First-principles data

crystal & symmetry & system & method & result \\
\hline
FeGa3 (iron trigallide) & P42/mnm & (001)-plane biaxial strain: +1% & r²SCAN & hole effective mass (harmonic mean over directions) 1.302 m₀; E(ε) − E(0) 2.000 meV atom⁻¹; mean in-plane stress σ_∥ (positive = tensile) 2.016 GPa \\
GaAlSbBi & P3m1 & - & GGA-PBE & cell volume per atom 31.7 Å3/atom \\